{"compound": "SrIrIn₂", "space_group": "Cmcm", "method": "r2SCAN+SOC", "average DOS within approximately ±0.2 eV of the Fermi level [states/eV per atom]": 0.495}
{"compound": "LuHCl", "space_group": "R-3m", "method": "optPBE-vdW", "average DOS within approximately ±0.2 eV of the Fermi level [states/eV per atom]": 0.144}
{"compound": "YZrAs", "space_group": "I4/mmm", "system": "(100) surface, 6.1 Å film", "method": "r2SCAN+D3(BJ)", "average DOS within approximately ±0.2 eV of the Fermi level [states/eV per atom]": 1.173}
{"compound": "V₂Co₂Au", "space_group": "P4/mbm", "method": "rev-vdW-DF2", "average DOS within approximately ±0.2 eV of the Fermi level [states/eV per atom]": 1.087}
{"compound": "Fe₃Ir", "space_group": "Pmmn", "method": "MS-PBEl", "remark": "doubtful", "average DOS within approximately ±0.2 eV of the Fermi level [states/eV per atom]": 0.787, "spin polarisation in the vicinity of the Fermi level [%]": 25.72, "maximum site-projected spin moment [μ_B]": 2.251}
{"compound": "Nb4SnC2P", "space_group": "P-6m2", "system": "(11-20) surface, 6.5 Å film", "method": "hybrid DFT (HSE06)", "average DOS within approximately ±0.2 eV of the Fermi level [states/eV per atom]": 0.417}
{"compound": "Fe₅WSi₄", "system": "slab cut parallel to the (110) plane, with a thickness of about 8 Å, orientation given in the ordered crystal's own axes", "method": "hybrid DFT (HSE06)", "average DOS within approximately ±0.2 eV of the Fermi level [states/eV per atom]": 0.296}
{"compound": "(010) CoPt₂Ni₃ surface", "space_group": "Cm", "system": "t_film = 7.9 Å", "method": "hybrid DFT (HSE06)", "average DOS within approximately ±0.2 eV of the Fermi level [states/eV per atom]": 0.226, "spin polarisation in the vicinity of the Fermi level [%]": -17.48, "maximum site-projected spin moment [μ_B]": 2.330}
{"compound": "(101) Ta₂Ge surface", "space_group": "I4/mcm", "system": "t_film = 10.0 Å", "method": "hybrid DFT (HSE06)", "average DOS within approximately ±0.2 eV of the Fermi level [states/eV per atom]": 0.531}
{"compound": "(10-11) Ti₂Pd₂Sn surface", "space_group": "R-3m", "system": "t_film = 11.1 Å", "method": "DFT (PBEsol)", "average DOS within approximately ±0.2 eV of the Fermi level [states/eV per atom]": 0.957, "spin polarisation in the vicinity of the Fermi level [%]": 19.04, "maximum site-projected spin moment [μ_B]": 0.766}
{"compound": "(11-20) Sc₄Ag₂ZnGa surface", "space_group": "R-3m", "system": "t_film = 4.7 Å", "method": "DFT (LDA)", "average DOS within approximately ±0.2 eV of the Fermi level [states/eV per atom]": 1.346}
{"compound": "SrOsO₃", "space_group": "C2/m", "method": "DFT (LDA)", "average DOS within approximately ±0.2 eV of the Fermi level [states/eV per atom]": 0.306}
{"compound": "(11-20) In₃Te surface", "space_group": "R-3m", "system": "t_film = 4.1 Å", "method": "DFT (r2SCAN)", "remark": "doubtful", "average DOS within approximately ±0.2 eV of the Fermi level [states/eV per atom]": 0.261}
{"compound": "IrCu", "system": "slab cut parallel to the (110) plane, thickness ≈ 8 Å, indexed as {110} in the underlying tetragonal cell, Ni substituted for the outermost Cu", "method": "BEEF-vdW", "average DOS within approximately ±0.2 eV of the Fermi level [states/eV per atom]": 1.480, "spin polarisation in the vicinity of the Fermi level [%]": -8.23, "maximum site-projected spin moment [μ_B]": 0.408}
{"compound": "TiTaAl", "space_group": "P6₃/mmc", "method": "SCAN+rVV10", "average DOS within approximately ±0.2 eV of the Fermi level [states/eV per atom]": 0.384}
{"compound": "(11-20) CuInSn surface", "space_group": "R-3m", "system": "t_film = 8.9 Å", "method": "DFT (r2SCAN)", "average DOS within approximately ±0.2 eV of the Fermi level [states/eV per atom]": 0.309}
{"compound": "(11-20) TiNb₃CN₃ surface", "space_group": "R3m", "system": "t_film = 7.7 Å", "method": "r2SCAN+SOC", "average DOS within approximately ±0.2 eV of the Fermi level [states/eV per atom]": 0.354}
{"compound": "(010) La₅NiTe₂ surface", "space_group": "Pbam", "system": "t_film = 12.5 Å", "method": "DFT (PBEsol)", "average DOS within approximately ±0.2 eV of the Fermi level [states/eV per atom]": 1.289}
{"compound": "(11-20) Sc₄Pt₂AgZn surface", "space_group": "R-3m", "system": "t_film = 9.3 Å", "method": "HISS", "average DOS within approximately ±0.2 eV of the Fermi level [states/eV per atom]": 0.590}
{"compound": "(110) La₃Pt₄Ge₂ surface", "space_group": "C2/m", "system": "t_film = 8.0 Å", "method": "hybrid DFT (HSE06)", "average DOS within approximately ±0.2 eV of the Fermi level [states/eV per atom]": 0.496}
{"compound": "(101) Nb₃Pd₂ surface", "space_group": "I4/mmm", "system": "t_film = 5.5 Å", "method": "HISS", "average DOS within approximately ±0.2 eV of the Fermi level [states/eV per atom]": 0.593}
{"compound": "Pt5Ni", "system": "(010) film, about 12 Å thick, with Pd for the outermost Pt", "method": "hybrid DFT (HSE06)", "average DOS within approximately ±0.2 eV of the Fermi level [states/eV per atom]": 0.432, "spin polarisation in the vicinity of the Fermi level [%]": -15.85, "maximum site-projected spin moment [μ_B]": 1.501}
{"compound": "Zr₆CO₂", "space_group": "P-31m", "method": "DFT (PBEsol)", "average DOS within approximately ±0.2 eV of the Fermi level [states/eV per atom]": 0.919, "GH [GPa]": 70.44, "VRH-averaged elastic modulus E [GPa]": 185.8, "elastic tensor component C11 [GPa]": 281.1, "elastic tensor component C12 [GPa]": 120.2, "elastic tensor component C13 [GPa]": 112.1}
{"compound": "Ni3In4", "space_group": "C2/m", "method": "DFT (r2SCAN)", "average DOS within approximately ±0.2 eV of the Fermi level [states/eV per atom]": 0.526}
{"compound": "BaY₃Ru", "system": "slab cut parallel to the (001) plane, ≈13-Å-thick layer with the outermost Ba substituted by Sr, indices in the ordered crystal's lattice basis", "method": "hybrid DFT (HSE06)", "average DOS within approximately ±0.2 eV of the Fermi level [states/eV per atom]": 0.601, "spin polarisation in the vicinity of the Fermi level [%]": 17.03, "maximum site-projected spin moment [μ_B]": 0.148}
{"compound": "(100) LaCoSi₃ surface", "space_group": "I4mm", "system": "t_film = 8.3 Å", "method": "DFT (PBEsol)", "average DOS within approximately ±0.2 eV of the Fermi level [states/eV per atom]": 0.527}
{"compound": "CaZnGa₃", "system": "slab cut parallel to the (100) plane, t ≈ 8 Å, outermost Ca atoms replaced with Eu", "method": "hybrid DFT (HSE06)", "average DOS within approximately ±0.2 eV of the Fermi level [states/eV per atom]": 0.352, "spin polarisation in the vicinity of the Fermi level [%]": -14.11, "maximum site-projected spin moment [μ_B]": 7.015}
{"compound": "Sc3Ru2Cu", "space_group": "P4/mmm", "system": "(110) surface, 9.1 Å film", "method": "DFT (LDA)", "remark": "doubtful", "average DOS within approximately ±0.2 eV of the Fermi level [states/eV per atom]": 0.713}
{"compound": "(100) Au₂Zn₂In surface", "space_group": "P4/mbm", "system": "t_film = 7.8 Å", "method": "SG4", "average DOS within approximately ±0.2 eV of the Fermi level [states/eV per atom]": 0.353}
{"compound": "Ni₂Al₅", "system": "slab cut parallel to the (001) plane, approximately 10 Å thick", "method": "hybrid DFT (HSE06)", "average DOS within approximately ±0.2 eV of the Fermi level [states/eV per atom]": 0.289}
{"compound": "(010) AgCu₅ surface", "space_group": "Cmmm", "system": "t_film = 21.9 Å", "method": "hybrid DFT (HSE06)", "remark": "doubtful", "average DOS within approximately ±0.2 eV of the Fermi level [states/eV per atom]": 0.192}
{"compound": "(10-10) Sc₆RuGa₂ surface", "space_group": "P-62m", "system": "t_film = 19.8 Å", "method": "r2SCAN+SOC", "average DOS within approximately ±0.2 eV of the Fermi level [states/eV per atom]": 1.100}